Computed values

| Compound | Symmetry | Functional | E_form [eV atom⁻¹] |
|---|---|---|---|
| GePSr4 | P4/mmm, #123 | r2SCAN | -0.83 |
| Pd3Ag | I4/mmm | r2SCAN | -0.02 |